DFT results

1. Ta4Ni3 (Cmmm), neutral Ta vacancy (14-fold site), 28-atom cell: HISS density of states within about 0.4 eV of the Fermi energy 0.616 states/eV per atom
2. Rh$_2$Pt (P$\bar{3}$m1), neutral Pt vacancy (V$_\text{Pt}$), 27-atom cell: hybrid DFT (HSE06) density of states within about 0.4 eV of the Fermi energy 0.976 states/eV per atom